Simulation summary

crystal	space group	system	measured	theory	remark	result
TiTa2Si6	C222, #21	-	-	DFT-PBEsol	-	heat of formation -0.63 eV/atom
Fe3Co2Pd	P4/mmm, #123	-	-	DFT-PBEsol	-	lattice parameter along the a axis 2.717 Å; lattice constant c 9.544 Å; crystal density 9.236 g/cm^3; mean nearest-neighbour (NN) spacing 2.455 Å; minimum atomic pair distance r_min 2.398 Å
Ca2IrInN	P4/mmm, #123	O-on-N substitution, 1 out of 6	-	MS-B86bl	-	density of electronic states g(E) within roughly 0.4 eV on either side of the Fermi level 0.420 states/eV per atom
La6BiSe5	C2/m, #12	(010) surface plane, 6.5 Å thin film	-	DFT (LDA)	-	density of electronic states g(E) within roughly 0.2 eV on either side of the Fermi level 0.561 states/eV per atom
Co3Ga2Al	P4/mmm, #123	(110) surface plane, 6.0 Å thin film	-	PET-OMat-S (machine-learned potential)	-	surface formation energy 1.60 J m⁻²
CrB-type YGe	-	(110) surface plane, 7.9 Å thin film	-	DFT-HSE06	-	density of electronic states g(E) within roughly 0.2 eV on either side of the Fermi level 0.689 states/eV per atom
Zr3AlO	Cmcm, #63	-	-	PET-OMat-S (machine-learned potential)	-	polycrystalline shear modulus in the Voigt-Reuss-Hill approximation 78.95 GPa; E_Hill 196.4 GPa; Poisson's ratio (Voigt–Reuss–Hill average) 0.244; longitudinal wave speed cL in a polycrystal 6.202 km s⁻¹; transverse wave speed cT in a polycrystalline solid 3.609 km s⁻¹; Debye temperature (elastic) 460.5 K
Ca2Pt3AgGe4	P-4m2, #115	-	-	r2SCAN+SOC	-	density of electronic states g(E) within roughly 0.4 eV on either side of the Fermi level 0.410 states/eV per atom
MgBiS2Br	-	(100) film, about 13 Å thick (on the ordered crystal's own axes)	-	GW (G0W0@PBEsol)	-	calculated lowest direct band-gap energy E_dir 2.531 eV
Fe2Al	I4_1/amd, #141	(001) surface plane, 5.6 Å thin film	-	DFT-PBEsol	-	surface formation energy 1.91 J m⁻²
Ba2AuO2Cl	R-3m, #166	neutral vacant Ba site, calculated in a cell of 42 atoms	-	DFT-HSE06	-	calculated largest Eg near the Fermi energy 2.874 eV; calculated energy gap between occupied and unoccupied states 0.135 eV; net μ_spin per cell 2 μB; max. atomic spin moment ms 0.341 μB
LaYAgCu	F-43m, #216	(110) surface plane, 12.7 Å thin film	-	DFT-r2SCAN	-	surface formation energy 0.93 J m⁻²
WMoCu2Al8	P312	Zn substituting for Al (next to 6 Al, 3 Cu and 3 W), 1 in 24	-	DFT-PBEsol	-	substitution energy 0.45 eV
MgRh3B	Amm2, #38	neutral Mg on the Rh site (14-fold site), 30-atom cell, μi = μi(pure element)	-	DFT-r2SCAN	-	defect formation enthalpy ΔHf 0.65 eV
KVCl6	F-43m, #216	(110) surface plane, 10.2 Å thin film	-	DFT-r2SCAN	-	valence band maximum below the vacuum level 7.57 eV
Zr2Zn3	Cmcm, #63	-	-	DFT-r2SCAN	-	density of electronic states g(E) within roughly 0.2 eV on either side of the Fermi level 0.867 states/eV per atom
PrCd2	-	(10-10)-cut slab, approx. thickness 9 Å, Li instead of the outermost Cd	-	DFT-r2SCAN	-	density of electronic states g(E) within roughly 0.2 eV on either side of the Fermi level 1.039 states/eV per atom; degree of spin polarisation around EF 43.01 %; max. atomic spin moment ms 2.598 μB
Ta3W4Cr	P4/mmm, #123	vanadium-on-W substitution (14-fold site), 1 out of 16	-	DFT-PBEsol	-	substitution energy 0.04 eV
TlHCl2	P2_1/m, #11	2D sheet, 1L nanosheet	-	r2SCAN+rVV10	-	valence band maximum below the vacuum level 7.08 eV
CrRuIrGa	F-43m, #216	(110) surface plane, 4.2 Å thin film	-	DFT (LDA)	not the ground state	net magnetic moment μ 0.00 μB per atom
Ga4Al6P5Sb5	Cm	-	-	DFT-r2SCAN	-	heat of formation -0.36 eV/atom
kesterite-type Cu2ZnGeS4	-	-	optical gap = 1.85 eV (kesterite, powder, 298 K, direct-transition Tauc plot, synthesized with 5% sulfur excess, diffuse reflectance)	optB88-vdW	-	calculated largest Eg near the Fermi energy 0.300 eV; calculated energy gap between occupied and unoccupied states 0.300 eV
Ti3IrCo2	P-3m1, #164	-	-	SevenNet-0 (machine-learned potential)	-	heat of formation -0.59 eV/atom
Zr2Ge	P4/nmm, #129	(001) surface plane, 7.7 Å thin film	-	DFT-r2SCAN	-	mean nearest-neighbour (NN) spacing 2.807 Å; geometric slab thickness excluding atomic radii 5.043 Å; minimum atomic pair distance r_min 2.796 Å
MnSe	R-3m, #166	neutral vacant Se site (site 1 of 2), 24-site supercell, μ_Se at the Se-rich limit	-	MACE-MPA-0 (machine-learned potential)	not the ground state	defect formation enthalpy ΔHf 3.20 eV
SrYZn2Ga2	P-3m1, #164	neutral Ga on the Zn site, 24-atom cell, μi = μi(pure element)	-	MACE-MPA-0 (machine-learned potential)	-	defect formation enthalpy ΔHf -0.23 eV
Ru6Ta3Mo3Ni4	Fmm2	-	-	DFT-HSE06	doubtful: it includes the strain energy of another functional's geometry	heat of formation 0.03 eV/atom
Ba2Cu3BiO6	P4/mmm	(101) surface, 11.0 Å film	-	DFT (LDA)	-	work function Φ 3.81 eV
Ta7Mo	P-1, #2	vanadium-on-Ta substitution (next to 4 Mo and 4 Ta), 1 out of 28	-	DFT-HSE06	-	substitution energy 0.46 eV
Mg4YPt2	P42/mnm	neutral Mg-on-Y antisite, 28-atom cell, from the pure elements	-	DFT-HSE06	doubtful: it includes the strain energy of another functional's geometry	defect formation enthalpy ΔHf 1.29 eV
La4YSn3	I4/mcm, #140	(101) surface plane, 13.9 Å thin film	-	DFT-PBEsol	-	work function Φ 3.19 eV
Ti3TaS2Te5Se	Pm, #6	-	-	DFT (LDA)	-	density of electronic states g(E) within roughly 0.4 eV on either side of the Fermi level 0.558 states/eV per atom